CH3O adsorbate on the Ir(211) slab with a pre-existing adlayer of 1.6 Cp rings/nm², in-plane cell area 1.82 nm² / rev-vdW-DF2 / shortest O-Ir distance (adsorbate O, surface Ir) 2.10 Å / C-H bond length of the adsorbed species 1.10 Å / C-O bond length of the adsorbed species 1.44 Å